Calculated properties

formula, symmetry, case, functional, remark, substitution energy [eV]
ordered MgS0.5Se0.5, I-4m2, "substitutional N on the S site, 1 in 8", DFT (PBE), doubtful, 3.78
TaWN2, Pmm2, "Hf substituting for Ta, 1 in 8", r2SCAN meta-GGA, doubtful: it includes the strain energy of another functional's geometry, -1.44
BaHfNi4Al6, P6/mmm, "substitutional Pt on the Ni site (site 1 of 2), 1 in 12", DFT (PBE), doubtful: it includes the strain energy of another functional's geometry, -1.05
ordered Si0.5Ge0.5, Pmm2, "substitutional Sb on the Ge site (site 3 of 4), 1 in 12", DFT (PBE), doubtful: it includes the strain energy of another functional's geometry, 0.88
Ag2GaAlSe4, I-4, "substitutional Hg on the Ga site, 1 in 4", DFT-LDA, doubtful: it includes the strain energy of another functional's geometry, 1.72
CoAlO3, R-3, "In substituting for Al, 1 in 8", PET-OMAD-S (machine-learned potential), -, 4.77
tetragonal zirconium oxysulfide, P4/nmm, "substitutional Sc on the Zr site, 1 in 8", DFT (PBEsol), -, 0.93
GaAlAsSb, Pmm2, "substitutional Ge on the Sb site, under -3% of biaxial strain in the (001) plane ({001} on the underlying tetragonal axes), 1 in 8", DFT (PBE), doubtful, 0.45
Bi4Sb2Te9, -, "substitutional Pb on the Sb site in a sheet, 1 in 4", DFT-LDA, doubtful: it includes the strain energy of another functional's geometry, -0.02
InAlPSb, P1, "substitutional Fe on the Al site (site 3 of 3), 1 in 6", SevenNet-l3i5 (machine-learned potential), -, 1.56
AgCuAl6, Pmmm, "substitutional Pd on the Cu site, 1 in 4", vdW-DF, doubtful: it includes the strain energy of another functional's geometry, -1.19
Cu2O (cuprous oxide), Pn-3m, "substitutional Zn on the Cu site, 1 in 16", AM05, doubtful: it includes the strain energy of another functional's geometry, -0.09
ordered Mg0.5Hg0.5Se, R3m, "substitutional Br on the Se site (next to 1 Hg and 3 Mg), 1 in 14", r2SCAN meta-GGA, -, 0.41
La2Zn17, R-3m, "Zr substituting for La, 1 in 4", DFT (PBEsol), -, 1.16
ordered W0.5Mo0.5O3, P4mm, "substitutional F on the O site (next to 1 W), 1 in 24", SCAN, doubtful: it includes the strain energy of another functional's geometry, -1.21
NaHF2 (sodium bifluoride), I4/mcm, "substitutional Mg on the Na site, 1 in 8", BLYP+D3, -, 1.99
SnSi5C6, P3m1, "P substituting for C (site 6 of 6), 1 in 24", DFT-LDA, doubtful: it includes the strain energy of another functional's geometry, 2.83
MnTe (manganese telluride), P63/mmc, "substitutional Al on the Mn site, 1 in 18", DFT (PBEsol), -, 0.07
SnGe2SeTe2, P3m1, "substitutional S on the Te site (3-fold site), 1 in 8", DFT (PBEsol), doubtful: it includes the strain energy of another functional's geometry, -0.30
YSc5N6, P2/m, "substitutional In on the Sc site (site 1 of 3), 1 in 10", DFT-LDA, doubtful: it includes the strain energy of another functional's geometry, 5.08
YB2C2, P4/mbm, "substitutional Sr on the Y site, 1 in 8", r2SCAN meta-GGA, doubtful: it includes the strain energy of another functional's geometry, 0.98
CdZrN2, R-3m, "substitutional S on the N site, 1 in 14", MACE-MPA-0+D3(BJ) (machine-learned potential), -, -0.51
LiScS2, R-3m, "substitutional P on the S site, 1 in 26", r2SCAN meta-GGA, -, 3.38
In4AlGaP4As2, P2, "substitutional Sn on the As site, 1 in 4", revPBE, doubtful: it includes the strain energy of another functional's geometry, 1.42
Al4PAs2Sb, Pmm2, "Se substituting for P, 1 in 4", MACE-MPA-0 (machine-learned potential), -, 0.05
In2GaAlN4, I-4, "substitutional Cd on the Ga site, 1 in 4", DFT (PBEsol), doubtful: it includes the strain energy of another functional's geometry, 3.64
Sr2Ca2SiGe, Pmn21, "substitutional Sc on the Ca site (next to 1 Ge and 3 Si), 1 in 8", AM05, doubtful: it includes the strain energy of another functional's geometry, 0.37
2H-MoS2, P63/mmc, "In substituting for Mo, 1 in 8", DFT (PBEsol), doubtful: it includes the strain energy of another functional's geometry, 5.83
maslovite (PtBiTe), -, "substitutional Br on the Te site, 1 in 8", DFT (PBEsol), -, 0.41
Zn2BiNbN4, Pm, "substitutional Pb on the Bi site, under -0.75% of biaxial strain in the (010) plane (on the ordered crystal's own axes), 1 in 4", DFT (PBEsol), -, 0.52
tungstenite (tungsten disulfide), P63/mmc, "substitutional vanadium on the W site, 1 in 8", PBE+D3(BJ), -, -0.12
beta-BaZn2As2, -, "substitutional P on the As site, 1 in 10", PET-MAD-S 1.6 (machine-learned potential), -, -0.03